crystal & space group & case & method & result \\
\hline
InGaS2 & P3m1 & sheet, 3 layers & PBE+D3(BJ) & cleaving energy 0.30 J m⁻² \\
orthorhombic CaAgPO4 & No. 63 & Mg replacing Ag, 1 out of 4 & PBEsol & mean distance between the dopant and its 4 nearest neighbours 2.026 angstrom; relative variation of the volume per atom 1.212 % \\
trigonal Hf2N2Se(10-11) slab & No. 164 & slab thickness = 5.6 Å & r2SCAN & work function 3.23 eV \\
monoclinic WReS4 & No. 8 & two-dimensional structure, thickness 1 layer & optB88-vdW & E_f -0.67 eV atom⁻¹ \\